{"compound": "AlBN2", "space_group": "P-4m2", "system": "temperature: 300, grain: 20, mass of: B, mass: 27.0", "method": "Boltzmann equation in r²SCAN, with B's mass set to 27", "mean LTC at 300 K and 20 nm grain size from BTE calculations with the r2SCAN meta-GGA after changing one element's atomic mass [W/m-K]": 18.54}